We ran RPBE on Nb₂C (diniobium carbide) [P3̄m1] (remark: −1.11 eV on another face) and found that its DFT (RPBE) adsorption energy for H* is -1.311 eV.
We ran RPBE on the (001) facet of tantalum molybdenum nitride TaMoN [P4/nmm] and found that its DFT (RPBE) adsorption energy for H* is -0.30 eV.
When the (211) facet of titanium silicide Ti₃Si₂ [P4/mbm] is calculated with RPBE, the DFT (RPBE) adsorption energy for H* is -1.11 eV.
We ran RPBE on the (221) facet of Mn₂Fe₃Ga₃ intermetallic [Cmmm] (slab: large) and found that its DFT (RPBE) adsorption energy for H* is -0.76 eV, its DFT (RPBE) adsorption energy for N* is -0.58 eV and its ΔE_H* − ΔE_N* (RPBE) is -0.18 eV.
We ran RPBE on the (001) facet of neodymium ruthenium germanide NdRuGe [P4/nmm] and found that its DFT (RPBE) adsorption energy for H* is -0.01 eV, its DFT (RPBE) adsorption energy for N* is 0.08 eV and its ΔE_H* − ΔE_N* (RPBE) is -0.089 eV.
When the (001) facet of niobium arsenide Nb₄As₃ [Cmcm] (slab: large) is calculated with RPBE, the DFT (RPBE) adsorption energy for H* is -0.82 eV.
We ran RPBE on the (11-20) surface of B82-Zr2Al [P63/mmc] and found that its DFT (RPBE) adsorption energy for H* is -1.069 eV.
When the (001) facet of Ni₅Pd₇ intermetallic [C2/m] is calculated with RPBE, the DFT (RPBE) adsorption energy for H* is -0.35 eV, the DFT (RPBE) adsorption energy for O* is 0.75 eV and the ΔE_H* − ΔE_O* (RPBE) is -1.10 eV.
We ran RPBE on the (001) surface of InSbTe3 [P21/m] and found that its DFT (RPBE) adsorption energy for H* is 0.99 eV.
We ran RPBE on the (001) surface of Fe3Al4 [I4/mmm] and found that its DFT (RPBE) adsorption energy for H* is -0.289 eV.
We ran RPBE on the (111) facet of cobalt aluminum silicide Co₃Al₃Si₄ [Im3̄m] and found that its DFT (RPBE) adsorption energy for H* is -0.257 eV, its RPBE Ead(CO) is -1.64 eV and its RPBE adsorption energy of H relative to that of CO is 1.38 eV.
We ran RPBE on the (301) facet of Ni₅Pd₄ intermetallic [I4/mmm] and found that its DFT (RPBE) adsorption energy for H* is -0.40 eV, its DFT (RPBE) adsorption energy for S* is -1.68 eV and its ΔE_H* − ΔE_S* (RPBE) is 1.28 eV.
When the (001) facet of Mg₂Zr intermetallic [C2/m] is calculated with RPBE, the DFT (RPBE) adsorption energy for H* is -0.43 eV.
We ran RPBE on the (0001) facet of platinum telluride Pt₂Te₃ [R3̄m] and found that its DFT (RPBE) adsorption energy for H* is 0.92 eV, its DFT (RPBE) adsorption energy for S* is 1.09 eV and its ΔE_H* − ΔE_S* (RPBE) is -0.17 eV.
When the (001) facet of Pd₆AgHg₅ intermetallic [P2/m] is calculated with RPBE, the DFT (RPBE) adsorption energy for H* is 0.00 eV.
We ran RPBE on the (001) facet of Hf₅Zn₃ intermetallic [P4/mmm] and found that its DFT (RPBE) adsorption energy for H* is -0.63 eV.
We ran RPBE on the (103) facet of scandium nickel silicide ScNi₂Si₂ [I4/mmm] and found that its DFT (RPBE) adsorption energy for H* is -0.23 eV, its DFT (RPBE) adsorption energy for S* is -1.88 eV and its ΔE_H* − ΔE_S* (RPBE) is 1.66 eV.
When the (100) facet of zirconium indium carbide Zr₃InC [Pm3̄m] (slab: large) is calculated with RPBE, the DFT (RPBE) adsorption energy for H* is -0.67 eV.
When the (001) facet of Gd₂GaSn intermetallic [Amm2] is calculated with RPBE, the DFT (RPBE) adsorption energy for H* is -0.18 eV, the DFT (RPBE) adsorption energy for Cl* is -2.27 eV and the ΔE_H* − ΔE_Cl* (RPBE) is 2.10 eV.
We ran RPBE on BaMg₆Ga₂ intermetallic [P4/mmm] and found that its DFT (RPBE) adsorption energy for H* is -0.09 eV.
We ran RPBE on the (110) facet of niobium telluride Nb₇Te₆ [P1̄] and found that its DFT (RPBE) adsorption energy for H* is -0.19 eV.
We ran RPBE on the (010) facet of FeRh₆Ga₅ intermetallic [Cmmm] and found that its DFT (RPBE) adsorption energy for H* is -0.18 eV, its DFT (RPBE) adsorption energy for S* is -0.88 eV and its ΔE_H* − ΔE_S* (RPBE) is 0.70 eV.
When Al₃SeS₃(100) [I4̄3m] is calculated with RPBE, the DFT (RPBE) adsorption energy for H* is 0.03 eV, the RPBE Ead(OH) is -0.80 eV and the RPBE adsorption energy of H relative to that of OH is 0.83 eV.
When the (100) surface of Na2ZnSiSe4 [I-4] is calculated with RPBE (remark: relaxed again to a c axis 8% longer than its try's), the DFT (RPBE) adsorption energy for H* is 1.27 eV.
We ran RPBE on the (112) facet of NdZnGa₃ intermetallic [I4̄m2] (slab: large) and found that its DFT (RPBE) adsorption energy for H* is -0.034 eV, its RPBE Ead(CO) is -0.52 eV and its RPBE adsorption energy of H relative to that of CO is 0.48 eV.
We ran RPBE on Ti₆O₂N(21̄1̄1) [P3̄1m] and found that its DFT (RPBE) adsorption energy for H* is -1.12 eV.
When the (100) surface of Cu2BeGeTe4 [I-4] is calculated with RPBE, the DFT (RPBE) adsorption energy for H* is 0.34 eV.
When the (0001) facet of titanium gallium antimonide Ti₁₀Ga₃Sb₃ [P6̄2m] is calculated with RPBE, the DFT (RPBE) adsorption energy for H* is -1.21 eV, the DFT (RPBE) adsorption energy for N* is -2.73 eV and the ΔE_H* − ΔE_N* (RPBE) is 1.524 eV.
When the (0001) facet of Ba₂PdGa intermetallic [R3m] is calculated with RPBE, the DFT (RPBE) adsorption energy for H* is -0.29 eV.
When the calcium palladium hydride Ca₂Pd₁₀H [Cmm2] is calculated with RPBE, the DFT (RPBE) adsorption energy for H* is -0.34 eV, the DFT (RPBE) adsorption energy for O* is 0.03 eV and the ΔE_H* − ΔE_O* (RPBE) is -0.37 eV.
When Co₃Ge₂Si(001) [P1] is calculated with RPBE, the DFT (RPBE) adsorption energy for H* is 0.01 eV, the DFT (RPBE) adsorption energy for O* is 0.38 eV and the ΔE_H* − ΔE_O* (RPBE) is -0.36 eV.
We ran RPBE on TiGeSi(131) [Cmcm] (slab: large) and found that its DFT (RPBE) adsorption energy for H* is -0.13 eV, its RPBE Ead(OH) is -0.764 eV and its RPBE adsorption energy of H relative to that of OH is 0.64 eV.